First-principles data

Cd2Zn2Se2TeS (P31m) by PBE+D3(BJ) → directionally averaged hole effective mass (harmonic mean) 0.261 m_0
Ba2OsGaO6 (Fm-3m) by r²SCAN (remark: not the ground state; doubtful) → directionally averaged hole effective mass (harmonic mean) 1.842 m_0